Q: What does HSE06+D3(BJ) give for Cl on S's site with added H near the interface of amorphous HfO2 on monolayer MoS2 (1.3 Å into the monolayer MoS2 from interface 1) (remark: one site in one model; shallow levels aren't counted)?
A: The lowest-energy charge state when the Fermi level lies at the monolayer MoS2 valence-band edge is 2 e and the ground-state defect charge q with εF at the monolayer MoS2 conduction-band minimum is 0.00 e.